With TASK, we obtain for O vacancy near the amorphous SiO2/amorphous InGaZnO4 interface (distance from interface 1 into the amorphous SiO2: 1.6 Å) (remark: one site in one model; the same calculation in HSE06 missed its lab check) a +2/0 trap level above the valence band edge of amorphous InGaZnO4 of 2.11 eV.
Calculations on an O vacancy with added N near the interface of amorphous Al2O3 on amorphous InGaZnO4 (1.2 Å into the amorphous Al2O3 from interface 1) with HISS (remark: one site in one model; the glass itself may hold the carrier; the same calculation in HSE06 missed its lab check) yield a 0/-1 trap level above the valence band edge of amorphous InGaZnO4 of 2.92 eV.